Calculated properties

free-standing wz-AlN(10-10) (bulk space group P6_3mc, thickness of 6 cation layers), 2×1 slab, coverage of 4 H₂O per 31 Å² on each face | LDA on r²SCAN+rVV10 geometries (remark: not checked against measurements; sensitive to the arrangement of H) | unsigned vacuum potential jump ΔV_vac between opposite faces: 0.00 eV
methyl-functionalized amorphous SiO₂ (model of SiOCH) with 2.8 Si-CH₃/nm² and 1.4 OH/nm², (1-ethyl-1,4-cyclohexadiene)(ethylbenzene)ruthenium adsorbed on a full inhibitor layer of bis(dimethylamino)dimethylsilane (bound by SiMe2(NMe2)2 + H* → SiC4H12N* + C2H7N; 0.7 per nm²), 1.45 nm² surface unit cell, gas-phase pressure of 10 Pa | transition-state theory on ωB97M-V//r²SCAN+rVV10 (remark: not checked against measurements; one patch of a glass that a learned potential made; the slab may have a lower form; with estimated vibrations) | log10 θ_eq of the intact molecule at 250 °C, neglecting reactions: -8.1
amorphous Ga-Zn-O with Ga:Zn = 1:5, O vacancy holding one H (charge 0; as H on metal; the missing O was bonded to 1 Ga and 2 Zn; nearest metals Zn at 1.8 Å, Zn at 2.1 Å, Zn at 2.7 Å, Zn at 2.8 Å and Ga at 2.8 Å) | HSE06 on r²SCAN geometries (remark: not checked against measurements; a learned potential made the glass; the structure isn't a minimum in HSE06; this form is never the stable one in HSE06) | standard deviation σ of the entire In, Ga and H hyperfine pattern in ESR: 44.8 mT | second-moment width √M_2 of the full In, Ga and H ESR hyperfine envelope omitting the nucleus with the largest share of M_2: 1.2 mT | normalized participation ratio of the spin density (~150-atom cell): 0.046
cubic elemental silicon (Fd-3m, cubic), cleavage fracture on a (111) plane decorated with N_Si substitutional defects, 1.95 N atoms/nm² (1 per 4 primitive surface cells), charge-neutral supercell, cleaved between atomic layers 2.36 Å apart | r²SCAN+rVV10 on r²SCAN geometries (remark: not checked against measurements) | change in rigid work of separation per N atom relative to the pure crystal: -0.26 eV | peak cohesive stress in unrelaxed cleavage, approximated by the stress at r2SCAN's peak-stress opening: 24.5 GPa | relative change in cohesive strength vs. the pure crystal (estimated at the r2SCAN peak-stress separation): 7.6 %
CH₂CCHCCH* + O* -> CHCCHCCH* + OH* on Mo (321) | optB88-vdW//rev-vdW-DF2 (remark: not checked against measurements) | reaction energy with each species adsorbed separately: 0.38 eV
an extra Al atom in organosilicate glass (SiCOH) with two methyl groups to three Si, charge +1, mean over cells | DFT-r2SCAN (remark: the glass is a bond-switching model) | Bader charge of Al in the initial-state minimum before the hop: 2.46 e | total magnetic moment in the initial state of migration: 0 Bohr magnetons | nearest-neighbour distance of Al in the initial state of migration: 1.56 Å | strain energy of the amorphous host at the initial state of the hop: 7.16 eV
gallium(III) nitride, lead substitutional on gallium (PbGa), total magnetic moment 0 μB for q = +1 and 1 μB for q = 0 | DFT-HSE06 (remark: such values missed their lab check) | reorganization energy in charge state +1, from the optimized geometry of charge state 0: 0.72 eV | Huang–Rhys factor for lattice relaxation after the charge-state change 0 → +1, evaluated in charge state +1: 10 | energy of the effective phonon mode at charge +1, 1D configuration coordinate for the +1/0 transition: 66 meV | energy of the effective phonon mode at charge 0, 1D configuration coordinate for the +1/0 transition: 57 meV | emission bandwidth at 0 K for hole capture by a center of charge 0: 0.52 eV
boron-doped wurtzite GaN (8.33% of cation sites), (0001) film, equibiaxial strain +3%, one SQS realization, cell contents Ga₄₄B₄N₄₈ | r²SCAN+rVV10 (remark: not checked against measurements) | k_t²: 3.2 %
aqueous reaction between the HF₂⁻ anion and Si(OH)₂F-CH₂SiH₃ (a cluster analogue of SiC or SiCO) that breaks the Si–C linkage, 3 additional explicit waters, etchant concentration 1 mol/L, associative mechanism, alternative to the lowest-energy path located | DLPNO-CCSD(T)/CBS//B3LYP-D4 plus ωB97M-V/SMD solvation (remark: this method missed its lab check) | ΔG‡(25 °C, largest rise from reactants or any earlier minimum): 147.1 kJ/mol
gas-phase dissociative electron attachment e⁻ + NHSiMe3 → SiMe3 + NH⁻, parent molecule: trimethylsilylaminyl radical | ωB97M-V//ωB97X-D3(BJ) (remark: not checked against measurements) | thermochemical threshold at 0 K: 3.70 eV
isolated neutral B–Rh atom pair, lowest state found, E(AB) − E(A) − E(B) | scalar-relativistic PBE0 (remark: not checked against measurements) | E_int at R = 0.125 Å: 10302.5 eV | E_int at R = 0.15 Å: 7459.8 eV | E_int at R = 0.2 Å: 4398.8 eV | E_int at R = 0.25 Å: 2820.3 eV | E_int at R = 0.3 Å: 1860.6 eV | E_int at R = 0.35 Å: 1263.5 eV
the reaction H2O* + O* → 2 OH* on Ru(0001) precovered with 11.8 O per nm², 1.02 nm² cell | RPBE//rev-vdW-DF2 (remark: the layer rearranges into a higher form than its reference, and a lower one may exist) | ΔE‡ from the separately adsorbed reactants: 1.21 eV
gaseous In(OAc), name: (acetato)indium | ωB97X-D3(BJ) | In–O interatomic distance (central atom to ligand): 2.325 Å | O–In–O interatomic angle: 57 °
a shorted capacitor of wurtzite AlN (0001) between Al(111) electrodes, 10 cation planes thick, fcc Al strained to fit the film, abrupt single-domain model, planes counted from the interface that the polarization points away from | r²SCAN+rVV10 (remark: not checked against measurements; an electrode reconstructed) | polar cation–anion off-centring along the film normal in cation layer 7: 0.59 Å | polar cation–anion off-centring along the film normal in cation layer 8: 0.59 Å | polar cation–anion off-centring along the film normal in cation layer 9: 0.59 Å | polar cation–anion off-centring along the film normal in cation layer 10: 0.62 Å
amorphous In-Ga-O with In:Ga = 3:1, O atom (bonded to 1 In and 2 Ga; 3.00 Å from the defect) at an O vacancy holding one H (charge -1; as H on metal; the missing O was bonded to 1 In and 2 Ga; nearest metals Ga at 1.7 Å, Ga at 1.9 Å, In at 2.0 Å, In at 3.2 Å and Ga at 3.2 Å) | DFT-r2SCAN (remark: not checked against measurements; a learned potential made the glass; it may ionize in a larger cell; metals trap two of the electrons, and in HSE06 such forms are almost never as stable as charge +1; without the cell's charged background, about 0.2 eV higher per unit of positive charge; with the core hole its sign may differ) | initial-state O 1s core-level binding energy shift relative to the O average in the defect-free film: -0.23 eV | change in the atom's initial-state O 1s binding energy on introducing the defect: -0.10 eV
indium(III) phosphide, strontium substitutional on indium (SrIn) | DFT-HSE06 | nearest-neighbour Sr–P distance, charge state +1: 2.88 Å | displacement of Sr from the lattice site in charge state +1: 1.04 Å | nearest-neighbour Sr–P distance, charge state 0: 2.79 Å | displacement of Sr from the lattice site in charge state 0: 0.79 Å | nearest-neighbour Sr–P distance, charge state -1: 2.77 Å | displacement of Sr from the lattice site in charge state -1: 0.17 Å